Calculated properties

Cu5Ge in R32, +0.8% biaxial strain in the (0001) plane / HSE06 / calculated VBM–CBM gap: 0.00 eV
HfAl2Si in Cmcm / SCAN / D(E) averaged from about 0.2 eV below to about 0.2 eV above E_F: 0.253 states/eV per atom
LuAuOS in Cmme / r2SCAN (remark: without LO-TO splitting) / highest Γ-point phonon frequency: 531 1/cm
CaCdGe in P4/nmm / PBEsol / volume per atom: 23.0 A^3/atom
MgIn2Te4 in P-42m / PBEsol (remark: without LO-TO splitting) / highest Γ-point phonon frequency: 262 1/cm
Se in R-3 / rev-vdW-DF2 (remark: doubtful) / mean nearest-neighbour distance: 2.409 Å / lattice parameter c: 4.598 Å / d_min(Se–any atom): 2.409 Å; vs lab value: a = 11.362, c = 4.429 Å (rhombohedral Se6 (cyclohexaselenium), 293 K, X-ray diffraction)
YGaSi2 in P4/mmm, constrained to the YGaAl2 lattice / PBEsol / ρλ along the c-axis: 11.69 10⁻¹⁶ Ω m²
Y4S4TeSe in C2/m / PBEsol / average electron effective mass: 0.41 m_0
MoNb5N6 in P-62m / rev-vdW-DF2 / D(E) averaged from about 0.4 eV below to about 0.4 eV above E_F: 0.224 states/eV per atom
Co4Ga3Ge in P4/mmm, under uniaxial strain of -0.5% in the [110] direction / PET-OMat-S (machine-learned potential) / minimum optical phonon frequency ω_min at the Γ point (imaginary modes negative): 72.28 1/cm
Cu2Ge in Fm-3m / WC / enthalpy of formation: 0.24 eV/atom
Ga2Hf2O7 in C2/m / SCAN (remark: doubtful: it includes the strain energy of another functional's geometry) / enthalpy of formation: -2.84 eV/atom